compound	space group	case	theory	remark	result
β-Ga2O3	C2/m, #12	C replacing O paired with Hf replacing Ga, charge state -1, Ga site with 6 O neighbours at 1.94–2.08 Å and O site with 4 Ga neighbours at 1.87–2.08 Å	r²SCAN	such values missed their lab check, which had only other elements	ΔE_B(Ga 2p) w.r.t. perfect bulk (initial-state approx., 1 atom, 2.3 Å from defect center) -0.76 eV; ΔE_B(Ga 2p) w.r.t. perfect bulk (initial-state approx., 1 atom, 2.4 Å from defect center) -0.73 eV; ΔE_B(Ga 2p) w.r.t. perfect bulk (initial-state approx., 1 atom, 2.6 Å from defect center) -1.08 eV
Cp ligand loss, Al(CH3CH(CH2)CH3)2(C5H5)(ads) → Al(CH3CH(CH2)CH3)2(ads) + C5H5(ads), on the Al-terminated Ni2Al3(10-11) surface	-	-	optB88-vdW//rev-vdW-DF2	the same calculation in rev-vdW-DF2 missed its lab check; an adsorbate's ring lies on the surface, and has nearly left its metal	activation barrier relative to the adsorbed reactant 0.25 eV